First-principles data

1. MoF6 on an a-SiO2 slab with surface densities of 2.1 trimethylsiloxy and 2.1 OH per nm², coverage 0.69 per nm², reacted: split into MoCH3F5 (with CH3 from the surface, unbound) and F (on Si), 1 Mo-F bond opened: HSE06-D3//r2SCAN+rVV10 (remark: not checked against measurements; one small patch, and a learned potential made the glass; the surface is metastable, as it has a lower form; other products may be lower) reactive adsorption energy E_ads vs. gas-phase adsorbate (more negative = stronger binding) -1.00 eV